Computed values

HSEsol gives the (11-20) surface of HfTi3As2P2 in P3m1 (8.9 Å film) (remark: doubtful: it includes the strain energy of another functional's geometry) a γ_surf of 1.91 J/m^2.
r²SCAN+rVV10 gives platinum on the nickel site (4-fold site) in AuNi5Te8 in I-4m2 (1/10 substitution) an energy of substitution of -0.29 eV.